{"formula": "cubic Si", "sg": "#227", "case": "substitutional Au on the Si site at the Lomer dislocation core, Burgers vector 1/2⟨110⟩, line along ⟨110⟩, glide plane (001), core structure: 5/7 ring, one defect per 15.4 Å of line", "xc": "HSE06 on r2SCAN geometries", "remark": "the same calculation in r2SCAN missed its lab check; the crystal between the cell's cores is strongly sheared", "binding energy to the dislocation (positive if they attract, Fermi level at mid-gap, charge -1 at the core and 0 in the bulk) [eV]": 1.25, "binding energy to the dislocation (positive if they attract, charge +1) [eV]": 1.17, "binding energy to the dislocation (positive if they attract, charge 0) [eV]": 1.14, "binding energy to the dislocation (positive if they attract, charge -1) [eV]": 1.34}